Simulation summary

- chalcopyrite ZnSiN₂, biaxial ε_∥ = -1%, (110) plane: r2SCAN meta-GGA (remark: without LO-TO splitting) highest zone-center phonon frequency 910 cm-1
- Mn₂PtGe [No. 123]: DFT (PBEsol) longitudinal speed of sound in a polycrystal 4.928 km/s, transverse speed of sound in a polycrystal 2.609 km/s, elastic Debye temperature 367.9 K